First-principles data

| crystal | theory | shortest C–Hf bond length between adsorbate and surface [Å] | longest C-C bond length in the adsorbate [Å] | adsorbate C–H bond length [Å] |
|---|---|---|---|---|
| CH2CC(ads) on HfN(100) with Hf/N termination | rev-vdW-DF2 | 2.25 | 1.40 | 1.10 |